Simulation summary

Sn3Pt2S10 (No. 12), freestanding sheet, 1-layer by HSE06+D3(BJ) (remark: doubtful: it includes the strain energy of another functional's geometry) → formation enthalpy -0.47 eV/atom
Sr3FeN3 (P63/m), Y substituting for Sr, 1 in 12 by HSE06 → electronic density of states near the Fermi level (within about 0.4 eV) 0.092 states/eV per atom, spin polarization near the Fermi level -53.29 %, total spin magnetic moment of the cell 0.995 μB, highest spin moment of any atom 3.093 μB
KNaLiNiO2 (No. 119) by PBEsol (remark: doubtful: the average over energy may be far from the value at the Fermi level itself, and can even change the other way) → electronic density of states near the Fermi level (within about 0.4 eV) 0.449 states/eV per atom
La2AgSn2, (100) slab, thickness ≈ 8 Å, indices referred to the ordered cell, Y substituted for the outermost La by r²SCAN → work function Φ 3.23 eV